Calculated properties

gaseous GeMe3(OAc), name: (acetato)trimethylgermane by ωB97M-V//ωB97X-D3(BJ) (remark: the ion is at best metastable) => Ge 4p contribution to the orbital occupied by the extra electron in the fragmented anion 66 %, C 2p contribution to the orbital occupied by the extra electron in the fragmented anion 11 %, H 1s contribution to the orbital occupied by the extra electron in the fragmented anion 9 %, Ge 4s contribution to the orbital occupied by the extra electron in the fragmented anion 9 %, root-mean-square (RMS) radius of the attached electron's orbital in the fragmented anion 1.9 Å